{"formula": "Ru1 Si1", "sg": "#221", "case": "Va_Ru", "xc": "RPBE + dilute-defect thermodynamics with r2SCAN vibrations", "remark": "the same calculation in r2SCAN missed its lab check on diffusion in compounds", "log10 of the equilibrium concentration per lattice site at 400 °C (stoichiometric crystal)": -4.3, "log10 of the equilibrium concentration per lattice site at 400 °C (0.2 at.% excess Ru)": -6.2, "log10 of the equilibrium concentration per lattice site at 400 °C (0.2 at.% excess Si)": -2.4}
{"formula": "Mo5 Si3", "sg": "#140", "case": "Va_Mo, site of multiplicity 16 and site symmetry m..", "xc": "r2SCAN + dilute-defect thermodynamics with r2SCAN vibrations", "remark": "this method missed its lab check on diffusion in compounds", "log10 of the equilibrium concentration per lattice site at 400 °C (stoichiometric crystal)": -13.6, "log10 of the equilibrium concentration per lattice site at 400 °C (0.2 at.% excess Mo)": -16.0, "log10 of the equilibrium concentration per lattice site at 400 °C (0.2 at.% excess Si)": -10.9}